First-principles data

1. K₂LaYO₄ (P2/m, no. 10), strained +2.25% in shear between [010] and [001]: LDA computed band gap 3.45 eV
2. Pb4SnTe5 (R-3m), -1% biaxial strain in the (0001) plane: HSE06 computed band gap 0.82 eV; vs experimental value: Pb0.8Sn0.2Te (alloy, Fm-3m): band gap 0.21 eV (300 K, p-type, near-surface region, from extrapolation of capacitance curve, electrolyte capacitance-voltage)